GFN1-xTB (tight binding) run on 3R-MoSe2 [R3m], +0.75% biaxial strain in the (0001) plane (remark: doubtful: it relaxed to a cell whose proportions differ from the given one's by over 8%) finished: mh* (harmonic average over directions) = 1.270 mₑ, strain-induced change in total energy = 1.106 meV atom⁻¹, half-trace of the in-plane stress tensor (compression negative) = 1.149 GPa [observed: MoSe2 (phase not stated): hole mass 0.75 m_e (monolayer, spin-resolved, heavier of two spin-split valence bands)]
DFT (LDA) run on orthorhombic ordered Hf0.25Ti0.75O2 [#21], +2.4% uniaxial strain along [010] (remark: doubtful) finished: mh* (harmonic average over directions) = 2.796 mₑ
r2SCAN+rVV10 run on hexagonal ordered W0.5Mo0.5O2 [#187] finished: mh* (harmonic average over directions) = 0.502 mₑ, VRH shear modulus G = 65.37 GPa, Young's modulus E in the Hill approximation = 165.3 GPa, elastic modulus C11 = 544.5 GPa, elastic modulus C12 = 191.6 GPa
RPBE run on monoclinic YIn2Al2N5 [#8], +2% uniaxial strain along [010] (remark: doubtful) finished: mh* (harmonic average over directions) = 2.611 mₑ
DFT-PBEsol run on Os2Si3 [Pbcn], +1.5% biaxial strain in the (001) plane finished: mh* (harmonic average over directions) = 0.426 mₑ, strain-induced change in total energy = 9.031 meV atom⁻¹, half-trace of the in-plane stress tensor (compression negative) = 6.810 GPa
DFT-PBE run on GaAlN2 [P3m1], -0.5% biaxial strain in the (0001) plane finished: mh* (harmonic average over directions) = 0.613 mₑ
DFT-PBEsol run on MgZnGe2O6 [Cm] (remark: doubtful) finished: mh* (harmonic average over directions) = 4.031 mₑ
DFT-PBEsol run on rhombohedral YSc2In2N5 [#166], +0.8% biaxial strain in the (0001) plane finished: mh* (harmonic average over directions) = 0.414 mₑ, strain-induced change in total energy = 1.894 meV atom⁻¹, half-trace of the in-plane stress tensor (compression negative) = 3.245 GPa
DFT-PBEsol run on tetragonal BaMg3Al2Nb2O12 [#107] (remark: doubtful) finished: mh* (harmonic average over directions) = 1.217 mₑ
TPSS run on trigonal MgCdZn2O4 [#156] finished: mh* (harmonic average over directions) = 0.531 mₑ
WC run on cubic lithium sulfide [#224] finished: mh* (harmonic average over directions) = 2.788 mₑ
RPBE run on trigonal Be2ZnCd3SSe5 [#156] finished: mh* (harmonic average over directions) = 0.374 mₑ
DFT-PBEsol run on tetragonal strontium tungstate, +2.4% uniaxial strain along [001] finished: mh* (harmonic average over directions) = 2.404 mₑ, strain-induced change in total energy = 1.855 meV atom⁻¹, σ_uniaxial (tensile > 0) = 1.915 GPa
rev-vdW-DF2 run on monoclinic sodium azide [#12], at 6 GPa finished: mh* (harmonic average over directions) = 2.280 mₑ
DFT-PBEsol run on monoclinic NbVMoO8 [#8], +1% uniaxial strain along [001] finished: mh* (harmonic average over directions) = 2.129 mₑ, strain-induced change in total energy = 0.273 meV atom⁻¹, σ_uniaxial (tensile > 0) = 1.087 GPa
GLLB-SC run on trigonal GaAlPAs [#156], +1% biaxial strain in the (0001) plane, other dimensions held finished: mh* (harmonic average over directions) = 0.244 mₑ
DFT (LDA) run on tetragonal ordered Sn0.1Si0.9 [#82], on the lattice of GeSi9 finished: mh* (harmonic average over directions) = 0.223 mₑ
DFT-PBEsol run on orthorhombic Ta2NbPO10 [#25] (remark: doubtful) finished: mh* (harmonic average over directions) = 2.435 mₑ
RPBE run on monoclinic Sn3Ge2SiN8 [#6], +1.5% uniaxial strain along [100] (remark: doubtful) finished: mh* (harmonic average over directions) = 3.281 mₑ
GLLB-SC run on cubic zirconium(IV) nitride [#227] (remark: doubtful) finished: mh* (harmonic average over directions) = 0.764 mₑ
DFT-PBE run on trigonal ordered In0.25Al0.75N [#156] finished: mh* (harmonic average over directions) = 0.710 mₑ
WC run on CaCdPF [P4/nmm] (remark: doubtful) finished: mh* (harmonic average over directions) = 0.420 mₑ
DFT (LDA) run on rhombohedral Al7As4Sb3 [#160], +0.5% biaxial strain in the (0001) plane finished: mh* (harmonic average over directions) = 0.269 mₑ, strain-induced change in total energy = 0.551 meV atom⁻¹, half-trace of the in-plane stress tensor (compression negative) = 0.703 GPa
PBE+D3(BJ)-ATM run on In2GaAlO6 [P-6m2] finished: mh* (harmonic average over directions) = 1.918 mₑ, VRH shear modulus G = 81.04 GPa, Young's modulus E in the Hill approximation = 211.8 GPa, elastic modulus C11 = 277.1 GPa, elastic modulus C12 = 144.8 GPa
DFT (r2SCAN) run on tetragonal scandium tantalate [#88] finished: mh* (harmonic average over directions) = 1.758 mₑ
DFT (LDA) run on orthorhombic TaMo2ReS8 [#25], +2% biaxial strain in the (010) plane finished: mh* (harmonic average over directions) = 0.629 mₑ
DFT (r2SCAN) run on beta-tridymite SiO2 [P63/mmc] (remark: doubtful) finished: mh* (harmonic average over directions) = 1.471 mₑ
PBEsol+D3 run on tetragonal magnesium chloride [#136], -2% biaxial strain in the (001) plane finished: mh* (harmonic average over directions) = 1.325 mₑ, strain-induced change in total energy = 4.328 meV atom⁻¹, half-trace of the in-plane stress tensor (compression negative) = -1.602 GPa
DFT-PBE run on tetragonal SrTiO3 [I4/mcm] (remark: doubtful) finished: mh* (harmonic average over directions) = 1.491 mₑ
DFT-PBEsol run on rhombohedral CuCNO [#160] (remark: doubtful) finished: mh* (harmonic average over directions) = 1.776 mₑ
DFT-PBE run on monoclinic MgSn5O6 [#8] finished: mh* (harmonic average over directions) = 1.060 mₑ
AM05 run on tetragonal Li2TiWO6 [#83] (remark: doubtful) finished: mh* (harmonic average over directions) = 1.779 mₑ